Computed values

Q: What does PET-OMAD-S (machine-learned potential) give for Pb2GeSi7 in R3m?
A: The mean atomic volume is 24 Å³ per atom.

Task: estimate the DFT (PBEsol) result for Be₃MgS₂Te₂ in R3m (remark: doubtful).
Answer: mean high-frequency relative permittivity 6.512 and directionally averaged long-wavelength refractive index 2.552

Task: estimate the PET-OMat-S (machine-learned potential) result for Ba₃Na₃P₂Sb in P6̄2m.
Answer: E_f -0.8 eV/atom

Q: What does GW (G0W0 from PBEsol) give for O₉Sc₅Y in P3m1?
A: The calculated VBM–CBM gap is 5.3 eV.